Calculated properties

1. reaction Sc(Me-amd)Cp2* → Sc(CH3NC(CH3)NCH2)Cp2* + H* on Al/Sc-terminated Al3Sc(111) precovered with 2.0 (Cp) per nm², 2.03 nm² cell, Me-amd: N,N'-dimethylacetamidinate: RPBE//rev-vdW-DF2 transition-state energy relative to that on the clean surface, both referenced to the gas phase 0.44 eV
2. BAs [F-43m], Ge on B's site at the B core of the 30° Shockley partial, Burgers vector 1/6⟨112⟩, line along ⟨110⟩, glide plane (111), core structure: glide set, with its core atoms paired along the line, one defect per 13.5 Å of line: DFT-r2SCAN distance between Ge and its closest neighboring atom at the core, charge +1 2.10 angstrom, Löwdin atomic charge of Ge at the dislocation core (defect charge state +1) 0.25 e, distance r from the core center, most stable site, charge state +1 0.4 angstrom, percentage excess in Voronoi volume, in the pristine core, at its preferred site in charge state +1 -8.0 %
3. orthorhombic ZrO2 (space group Pbca, antipolar), in-plane cell vectors of the polar phase's (101) plane scaled by -3% biaxial strain, own orientation of lowest energy: r²SCAN+rVV10 (remark: not checked against measurements) minimum pseudocubic lattice parameter 4.909 angstrom, intermediate pseudocubic lattice constant 5.066 angstrom, longest pseudocubic axis 5.256 angstrom
4. hexagonal AlTi2C [P63/mmc], one P atom captured by the C monovacancy, P neighboring 6 Ti, incl. C vacancy formation, μ_P from PH3 with H2 as product, μ_C from pure C: r²SCAN+rVV10 on rescaled r²SCAN geometries (remark: not checked against measurements) solution energy E_sol excluding zero-point energy 1.01 eV, solution energy including r2SCAN zero-point energy 0.85 eV
5. gaseous WCp2, name: bis(cyclopentadienyl)tungsten: binary-encounter-Bethe (BEB) theory on G0W0 levels//ωB97X-D3(BJ) (remark: not checked against measurements) total cross section for ionization by electron impact at 8 eV 1.35 Å², total cross section for ionization by electron impact at 10 eV 3.23 Å², total cross section for ionization by electron impact at 12 eV 5.60 Å², total cross section for ionization by electron impact at 15 eV 9.61 Å², total cross section for ionization by electron impact at 20 eV 16.3 Å², total cross section for ionization by electron impact at 30 eV 25.5 Å²
6. the reaction Al(CH3)Cl2* → AlCl2* + CH3* on Al/Cu-terminated η2-CuAl(001) (axes b < c < a): rev-vdW-DF2 breaking Al-C bond distance at the TS 2.77 angstrom, TS imaginary mode frequency with a frozen slab (absolute value) 58 1/cm, net Bader charge of the adsorbate at the transition state -0.54 e, ΔZPE‡ (forward) -0.02 eV
7. beta-Ga2O3 [C2/m], Cd on Ga's site, charge +1, spin 1, on the Ga site with 6 O at a mean 2.00 Å, about Cs symmetry, nucleus: Ga with 6 O at 1.93 to 2.04 Å, 2.01 Å from the atom with the most spin, mean of 2 alike: DFT-HSE06 ⁶⁹Ga quadrupole coupling constant 10.1 MHz, η_EFG 0.20, net unpaired spin inside the atomic Voronoi polyhedron -0.005 electrons, PAW-sphere s spin population of the atom -0.003 electrons, net p-electron spin within the atom's projector augmented-wave sphere -0.004 electrons, d-orbital spin population in the atom's PAW sphere 0.001 electrons
8. β-Si3N4(0001) with 6.0 NH2 and 6.0 NH per nm², band of the wag of NH2 bonded to Hf and Si (mixed with the Si-N stretch of NH2 bonded to Hf and Si; the 4th highest in wavenumber of 4 such; one mode per cell) at the reacting site after the step N-H* + HfI4 → N-HfI3* + HI, 1.5 nm² cell: rev-vdW-DF2 (remark: not checked against measurements; the product may have lower forms; less sure, as it couples to atoms that were held) IR intensity per cell with the field normal to the surface 1.3 km/mol
9. hexagonal titanium carbosilicide [P63/mmc], interstitial vanadium diffusion: DFT-r2SCAN Bader atomic charge of vanadium in the transition-state configuration 0.24 e, local magnetic moment on V in the transition state 1.78 μ_B, V_rel (saddle point) 14.2 Å3, nearest vanadium-silicon distance at the transition state 2.34 angstrom, nearest vanadium-titanium distance at the transition state 2.55 angstrom
10. the reaction chd* → cyclo[CH2CHCHCHCHCH]* + H* on Mo(110) precovered with 1.7 C6H6 per nm², 1.75 nm² cell, chd: 1,3-cyclohexadiene: r²SCAN+rVV10//rev-vdW-DF2 (remark: the same calculation in rev-vdW-DF2 missed its lab check on clean surfaces' barriers; the clean surface's cell may differ in width) transition-state energy relative to that on the clean surface, both referenced to the gas phase 0.24 eV
11. bare C54-phase TiSi2(001), surface Ti atom (bonded to 8 Si, and to F of the adsorbate; level with the adsorbate-free surface's top heavy atom) beside intact adsorbed CF3, at a coverage of 0.64/nm²: RPBE ΔSCF on r²SCAN+rVV10 geometries (remark: its lab check passed, but had no case like this; the thin slab distorts; the surface is metastable, as it has a lower form) Ti 2p3/2 BE shift from the substrate signal 0.55 eV
12. cubic platinum dialuminide [Fm-3m], free-standing (110) nanofilm (thickness 1.46 nm), thickness of 7 atomic planes: PBEsol on rescaled r²SCAN geometries (remark: not checked against measurements) energy per atom relative to the bulk crystal at 0 K 0.222 eV per atom, excess energy per unit nominal surface area at 0 K 1.52 J/m²
13. metal-insulator-metal stack (amorphous Al2O3, TiN(001) electrodes, O excess of 5.2 atoms/nm²), interstitial O (1.7 Å into the amorphous Al2O3 from the electrode's outer plane; nearest its centre are O at 0.0 Å, Al at 1.7 Å and Ti at 1.7 Å) in a stack: PBEsol on r²SCAN geometries (remark: atoms' shifts narrowly missed their lab check; one small model of the interface; the stack has a lower, rebuilt form; includes a wider rearrangement of the stack; atoms move off their sites) initial-state O 1s binding energy shift due to the defect, for a single atom 3.2 Å from the defect centre -0.07 eV, initial-state Ti 2p core-electron binding energy shift (ΔCEBE) induced by the defect on one atom lying 3.3 Å from its centre, the 3rd of 3 classes at that radius from highest to lowest value -0.16 eV, initial-state ΔBE(Ti 2p) due to the defect (single atom, 2nd highest ΔBE of 3 site types 3.3 Å from defect center) 0.18 eV, defect-induced Ti 2p core-level binding energy shift (initial-state approximation, single atom at 3.3 Å from the defect centre, highest-valued of 3 groups there) 0.51 eV
14. OH⁻/N(CH3)4⁺ etching of the Ge-H bond of the GeH2(SiH3)-H cluster (model for SiGe) in water, with 3 extra waters treated explicitly, 1 mol L⁻¹ preassembled etchant, direct pathway involving no adduct: ωB97M-V/SMD//B3LYP-D4 (remark: this method missed its lab check; rough, as its top isn't a saddle; ωB97M-V's barriers for Ge and SiGe are far above those from measured etch rates) contribution of the gas-phase electronic energy to Δ‡G at T = 25 °C 135.0 kJ/mol, implicit solvation term in ΔG‡ (25 °C) -60.8 kJ/mol, zero-point vibrational energy (ZPVE) contribution to the Gibbs energy of activation at 25 °C -3.7 kJ/mol, ΔH‡_thermal (25 °C, excl. ZPE) 3.6 kJ/mol, entropic contribution (−TΔS‡) to the Gibbs free energy of activation at 25 °C 41.3 kJ/mol
15. 4H-carborundum [P63mc], defect pair of a substitutional scandium impurity at the silicon site and a substitutional gallium impurity at the silicon site, 4H polytype, charge -1, spin 1/2, on the hexagonal site of Si and the quasi-cubic site of Si, about Cs symmetry, nucleus: C with 3 Si at 1.82 to 1.85 Å and 1 Sc at 2.10 Å, 3.59 Å from the atom with the most spin, mean of 2 alike: DFT-HSE06 A(¹³C) principal value (smallest in magnitude) -0.42 MHz, middle principal component of the carbon-13 HFC tensor (ordered by magnitude) -0.84 MHz, largest-magnitude principal value of the ¹³C hyperfine tensor 7.80 MHz, core contribution to A_iso(¹³C) -2.94 MHz
16. P_In defect near the interface between Al2O3 and In-terminated InP(001), 0.4 Å deep in InP, measured from interface 1 (upper cation-terminated (001) face of InP against Al2O3), 3 O + 2 P neighbours: DFT-HSE06 (remark: one site in one model; this method missed its lab check) isotropic hyperfine constant a_iso for P-31 on the atom carrying the most spin, charge state +1 1803.2 MHz